{"formula": "the reaction Ru(acac)3* → Ru(CH3C(O)CHC(CH2)O)(acac)2* + H* on Ru(0001) precovered with 3.1 C2H5 per nm²", "case": "1.59 nm² cell, acac: acetylacetonate", "xc": "optB88-vdW//rev-vdW-DF2", "remark": "the same calculation in rev-vdW-DF2 missed its lab check on clean surfaces' barriers", "E_a from the adsorbed reactant [eV]": 0.53, "ΔE_TS relative to the clean surface (gas-phase reference for both) [eV]": 0.54}
{"formula": "the reaction CH3OH* → CH3O* + H* on Rh(111) precovered with 11.9 F per nm²", "case": "1.01 nm² cell", "xc": "r²SCAN+rVV10//rev-vdW-DF2", "remark": "the same calculation in rev-vdW-DF2 missed its lab check on clean surfaces' barriers; the slab's lower magnetic state isn't used", "E_a from the adsorbed reactant [eV]": 2.22, "E_TS − E(separately adsorbed products) [eV]": 0.76, "transition-state energy relative to the gas-phase reactant [eV]": 0.59, "ΔE_TS relative to the clean surface (gas-phase reference for both) [eV]": 0.56}
{"formula": "reaction Ru(EtCp)2* → Ru(EtCp)* + (EtCp)* on Al-terminated RuAl(100) precovered with 6.2 CH3 per nm²", "case": "supercell area of 1.61 nm²", "xc": "rev-vdW-DF2", "remark": "this method missed its lab check on clean surfaces' barriers; only an estimate, as no saddle converged", "E_a from the adsorbed reactant [eV]": 2.73, "transition-state energy relative to the gas-phase reactant [eV]": 1.95}
{"formula": "elementary step Ir(CH2CHCH2)3* → Ir(CH2CHCH2)2(CH2CHCH)* + H* on O-covered Ir(211) with 7.7 preadsorbed O atoms per nm²", "case": "supercell area of 1.82 nm²", "xc": "r²SCAN+rVV10//rev-vdW-DF2", "remark": "the same calculation in rev-vdW-DF2 missed its lab check on clean surfaces' barriers", "E_a from the adsorbed reactant [eV]": 0.26, "transition-state energy relative to the gas-phase reactant [eV]": -2.37}